Simulation summary

Q: What does r²SCAN give for wurtzite AlN doped with 50% Lu on the cation sites (cell and ions relaxed to zero stress, single Al24Lu24N48 SQS cell)?
A: The longitudinal acoustic velocity along c (open circuit) is 5.59 km s⁻¹.

Task: estimate the r2SCAN+rVV10 result for AlN (wurtzite), Ca content 25% and Zr content 25% of cation sites (cell and ions relaxed to zero stress, single Al24Ca12Zr12N48 SQS cell).
Answer: longitudinal acoustic velocity along c (open circuit) 7.18 km s⁻¹